DFT results

| Formula | Symmetry | Case | Theory | Result |
|---|---|---|---|---|
| Al2B3N3P2 | #119 | - | DFT (LDA) | calculated E_g 0.00 eV |
| Pd2Ni3B2 | C2/m | - | DFT (r2SCAN) | calculated E_g 0.00 eV |
| La2Cu2AlGa5 | Amm2 | - | DFT-PBEsol | lattice parameter a 6.029 Å; cell length b 6.023 Å; lattice constant c 10.29 Å; theoretical density 6.938 g cm⁻³; nearest-neighbor distance averaged over all atoms 2.561 Å |
| BiPbRb | #186 | at the lattice parameters of RbSnBi | DFT (r2SCAN) | C33 30.39 GPa; C44 13.03 GPa; polycrystalline Poisson's ratio ν (Hill average) 0.281; polycrystalline longitudinal sound velocity 2.369 km s⁻¹; polycrystalline shear wave velocity 1.307 km s⁻¹; Debye temperature from elastic wave velocities 125.6 K |
| HgSe2Sn | #8 | - | r²SCAN-L | density of states within about 0.2 eV of the Fermi energy 0.228 states/eV per atom; mean Fermi speed 5.023 10⁵ m/s |
| Ag2NbTa3W2 | #25 | - | DFT (r2SCAN) | cell volume per atom 17.3 Å3/atom |
| Ni2GeSi | P4/nmm | +1.5% biaxial strain in the (001) plane | DFT-PBEsol | lattice constant c 9.440 Å; theoretical density 7.356 g cm⁻³; nearest-neighbor distance averaged over all atoms 2.305 Å; shortest Ge nearest-neighbour distance 2.369 Å; longest Ge bond length in the first coordination shell 2.786 Å; ε_zz (z normal to the (001) plane) -1.000 % |
| AgCuPS4 | #82 | under biaxial strain of -0.75% in the (001) plane | DFT (r2SCAN) | cell volume per atom 21.5 Å3/atom |